First-principles data

Formula  Symmetry  System  experimental value  Functional  Remark  Result
AuCu3-type YSn<sub>3</sub>  -  substitutional hafnium impurity at the yttrium site, 25% Hf doping  -  r2SCAN  -  lattice constant a 4.667 angstrom; average bond length at the dopant site (12 nearest neighbors) 3.238 angstrom; change in average atomic volume -1.896 %
Cd1 S3 Se1 Zn3  Amm2, No. 38  -  -  Stillinger-Weber (force field)  -  shear sound speed (polycrystalline) 2.813 km s⁻¹; Debye temperature (elastic) 335.0 K
Sn2S3Se  P3m1  Bi substituting for Se, 1 in 4  -  PBE+D3(BJ)  -  computed gap between the highest occupied and lowest unoccupied levels 0.000 eV
AlB2-type niobium diboride  P6/mmm, No. 191  substitutional titanium impurity at the niobium site, 1 out of 8  -  vdW-DF-C09  doubtful: it includes the strain energy of another functional's geometry  ΔE<sub>sub</sub> -1.1 eV
ruthenium(IV) oxide (RuO<sub>2</sub>)  P4<sub>2</sub>/mnm, No. 136  (100) face, slab thickness = 6.7 Å  -  PBEsol  -  surface energy σ 1.7 J m-2
6R-PbI2  R-3m  -  -  r2SCAN+rVV10  -  CBM effective mass 0.36 m_e
C1 Si3  P-4m2, No. 115  -  -  r2SCAN  -  density of states within about 0.4 eV of the Fermi energy 0.091 states/eV per atom
delafossite YCuO<sub>2</sub>  R-3m, No. 166  substitutional zinc impurity at the copper site, 1 out of 7  -  PBEsol  -  net spin magnetic moment per cell 0.912 μ_B; largest on-site spin moment 0.091 μ_B
niobium disilicide (NbSi<sub>2</sub>)  -  film, in (0001) orientation,, slab thickness of about 9 Å  -  PBEsol  -  density of states within about 0.2 eV of the Fermi energy 0.763 states/eV per atom
Al3 As3 Ga1 P1  R3m, No. 160  substitutional silicon impurity at the gallium site, 1 out of 4  -  LDA  doubtful  net spin magnetic moment per cell 0.000 μ_B; largest on-site spin moment 0.000 μ_B
fcc Fe  Fm-3m  (110) surface, 4.9 Å film  Fe (γ, Fm-3m): mean surface energy 2.15 J/m² (high temperature, printed temperature unit doubtful)  SevenNet-0 (machine-learned potential)  -  surface energy σ 1.9 J m-2
B2 Co1 Fe2 Ni1 (110) surface  Fmm2, No. 42  slab thickness = 5.3 Å  -  PET-OMat-S (machine-learned potential)  -  surface energy σ 2.5 J m-2